Simulation summary

aqueous cleavage of the Si-O bond of Si(OSi(OH)3)(OH)2-OSi(OH)3 (a cluster model of SiO2) by water (helped by H3PO4), 3 additional explicit H₂O, etchant at 1 mol L⁻¹, associative reaction path by ωB97M-V/SMD//B3LYP-D4 (remark: this method missed its lab check) → Gibbs energy barrier at 25 °C (largest rise from the reactants or any minimum reached first) 79.0 kJ/mol, log10 of the Eyring rate per bond in s⁻¹ (25 °C, 1 mol/L of etchant) -1.0, log10 of the second-order Eyring rate constant per bond in L mol⁻¹ s⁻¹ (25 °C, dilute limit) -1.0
aqueous oxidation of the Si-Si bond of Si(NH2)3-SiH3 (a cluster model of silicon-rich nitride) by H2O2, 3 additional explicit water molecules, 1 M etchant, stepwise oxidation by ωB97M-V/SMD//B3LYP-D4 (remark: this method missed its lab check) → Gibbs energy barrier at 25 °C (largest rise from the reactants or any minimum reached first) 48.1 kJ/mol, log10 of the Eyring rate per bond in s⁻¹ (25 °C, 1 mol/L of etchant) 4.4, log10 of the second-order Eyring rate constant per bond in L mol⁻¹ s⁻¹ (25 °C, dilute limit) 4.4
aqueous cleavage of the Si-C bond of Si(OH)-CH2 at a corner of the cage Si4(CH2)6, whose other corners bear H (a cluster model of SiC) by acid hydrolysis with H3O⁺, 3 additional explicit water molecules, 1 M etchant, dissociative pathway by ωB97M-V/C-PCM//B3LYP-D4 (remark: this method missed its lab check; probably too high, as the hydronium must stay beside the bond) → Gibbs energy barrier at 25 °C (largest rise from the reactants or any minimum reached first) 156.2 kJ/mol, log10 of the Eyring rate per bond in s⁻¹ (25 °C, 1 mol/L of etchant) -14.6
aqueous cleavage of the Si-Si bond of SiHF-Si on an edge of a ten-atom cage cut from silicon and capped with H, as on a (100) face (a cluster model of silicon) by acid hydrolysis with H3O⁺, 3 additional explicit H₂O, etchant at 1 mol L⁻¹, associative reaction path by ωB97M-V/C-PCM//B3LYP-D4 (remark: this method missed its lab check; probably too high, as the hydronium must stay beside the bond) → Gibbs energy barrier at 25 °C (largest rise from the reactants or any minimum reached first) 183.3 kJ/mol, log10 of the Eyring rate per bond in s⁻¹ (25 °C, 1 mol/L of etchant) -19.3
acid hydrolysis of the Mo–O bond in the MoO₃ cluster model MoO₂(OH)-OMoO₂OH by aqueous H₃O⁺, reactants plus 6 explicit H2O, etchant conc. 1 M, hydrolysis route by PBE0-D3(BJ)/SMD//B3LYP-D4 (remark: this method missed its lab check; the metal has fewer neighbors than in many solids, so may react far more easily than its film; the metal may hold too few waters; ωB97M-V's barriers on metals are below measured ones; forms with a further bridge, which can be much lower, were left out) → Gibbs energy barrier at 25 °C (largest rise from the reactants or any minimum reached first) 52.0 kJ/mol, log10 of the Eyring rate per bond in s⁻¹ (25 °C, 1 mol/L of etchant) 3.7
the aqueous cleavage of the Si-O bond of Si(CH2Cl)(CH3)2-OSiH3 (a cluster model of a silylated oxide or low-k film) by H3PO4, 3 further explicit waters, etchant at 1 mol/L, direct path with no adduct by ωB97M-V/C-PCM//B3LYP-D4 (remark: this method missed its lab check) → Gibbs energy barrier at 25 °C (largest rise from the reactants or any minimum reached first) 107.4 kJ/mol, log10 of the Eyring rate per bond in s⁻¹ (25 °C, 1 mol/L of etchant) -6.0
the aqueous cleavage of the Ge-Ge bond of Ge(GeH3)(OH)2-GeH3 (a cluster model of germanium) by water, 6 further explicit waters, in pure water, an alternative to the lowest path found, direct path with no adduct by r2SCAN-D4/SMD//B3LYP-D4 (remark: this method missed its lab check; ωB97M-V's barriers for Ge and SiGe are far above those from measured etch rates) → Gibbs energy barrier at 25 °C (largest rise from the reactants or any minimum reached first) 123.8 kJ/mol
rupture of the silicon–carbon bond of the low-k organosilicate model compound Si(OH)₃-CH₃ by the HF₂⁻ anion in an aqueous medium, extra explicit waters: 2, etchant: 1 M, mechanism: direct (no adduct), path: alternative to the lowest found by PBE0-D3(BJ)/SMD//B3LYP-D4 (remark: this method missed its lab check) → Gibbs energy barrier at 25 °C (largest rise from the reactants or any minimum reached first) 164.0 kJ/mol
aqueous Si–N bond breaking in Si(NH₂)(OH)₂–NH₂ (model cluster for silicon nitride) by the HO₂⁻ ion without breaking its O–O bond, 3 additional explicit water molecules, 1 M etchant, associative pathway, not the lowest path found by PBE0-D3(BJ)/SMD//B3LYP-D4 (remark: this method missed its lab check; ωB97M-V's Si-N barriers are far below those from measured etch rates) → Gibbs energy barrier at 25 °C (largest rise from the reactants or any minimum reached first) 37.8 kJ/mol
neutral Si–Ge bond hydrolysis in Si(GeH₃)(OH)₂–GeH₃ (SiGe cluster model) in water, +6 explicit H2O, pure H2O, associative by ωB97M-V/C-PCM//B3LYP-D4 (remark: this method missed its lab check; ωB97M-V's barriers for Ge and SiGe are far above those from measured etch rates) → Gibbs energy barrier at 25 °C (largest rise from the reactants or any minimum reached first) 78.6 kJ/mol, log10 of the Eyring rate per bond in s⁻¹ (25 °C, in pure water) -1.0
Ge–Se oxidation by H₂O₂(aq) in GeSe modeled as the GeH₂(OH)-SeGeH₃ cluster, pathway other than the lowest located, oxidation via two or more elementary steps, 3 additional waters treated explicitly, 1 molar etchant by LC-ωPBE-D3(BJ)/SMD//B3LYP-D4 (remark: this method missed its lab check) → Gibbs energy barrier at 25 °C (largest rise from the reactants or any minimum reached first) 175.0 kJ/mol
rupture of the B-O bond in the BSG cluster model BF₂-OSi(OH)₃ by 2HF (aq), with 3 extra water molecules treated explicitly, 1 mol L⁻¹ preassembled etchant, via an associative pathway by ωB97M-V/C-PCM//B3LYP-D4 (remark: this method missed its lab check; rough, as its top isn't a saddle) → Gibbs energy barrier at 25 °C (largest rise from the reactants or any minimum reached first) 82.3 kJ/mol, log10 of the Eyring rate per bond in s⁻¹ (25 °C, 1 mol/L of preassociated etchant) -1.6